Simulation summary

| formula | system | functional | remark | result |
|---|---|---|---|---|
| amorphous HfO2 with 6.7 OH per nm² | reaction O-H* + TiCl4 → O-TiCl3* + HCl, 1.19 nm² cell | r²SCAN+rVV10 | one patch of a glass that a learned potential made | length of the new Ti-O bond in the product 1.70 Å |
| amorphous SiO2 with 4.1 OH per nm² | reaction O-H* + TiBr4 → O-TiBr3* + HBr, 1.45 nm² cell | r²SCAN+rVV10 | one patch of a glass that a learned potential made; the slab has a lower form | length of the new Ti-O bond in the product 1.81 Å |
| hydroxylated wurtzite ZnO(10-10), with 3.0 terminal OH, 3.0 bridging OH and 3.0 H2O per nm² | reaction O-H* + TiCl4 → O-TiCl3* + HCl (first ligand exchange), 1.34 nm² cell | r²SCAN+rVV10 | other bonds change too | Ti-O bond length of the newly formed bond in the product 1.71 Å |
| amorphous Al2O3 with 7.2×10¹⁴ OH/cm² | reaction TiCl4 → TiCl3* + Cl*, in-plane cell area 1.11 nm² | r²SCAN+rVV10 | one patch of a glass that a learned potential made; other bonds change too; the slab has a lower form | length of the new Ti-O bond in the product 2.27 Å; length of the new Cl-Al bond in the product 2.15 Å |
| amorphous TiO2 with 4.1×10¹⁴ OH/cm² | reaction O-H* + Ti(NMe2)4 → O-Ti(NMe2)3* + HNMe2 (Ti(NMe2)4 = tetrakis(dimethylamido)titanium), in-plane cell area 1.46 nm² | r²SCAN+rVV10 | one patch of a glass that a learned potential made | length of the new Ti-O bond in the product 1.81 Å |
| hydroxylated monoclinic ZrO2(-111), with 4.5 bridging OH per nm² | reaction O-H* + Ti(NMe2)4 → O-Ti(NMe2)3* + HNMe2 (first ligand exchange), 1.33 nm² cell | r²SCAN+rVV10 | - | Ti-O bond length of the newly formed bond in the product 1.85 Å |